Simulation summary

formula & space group & functional & formation energy from the elements [eV per atom] \\
\hline
FeMn$_{6}$N$_{2}$Zn & P4/mmm & r²SCAN & -0.32 \\
Ca$_{2}$Fe$_{7}$O$_{11}$ & C2/m & HSE06 & -1.96 \\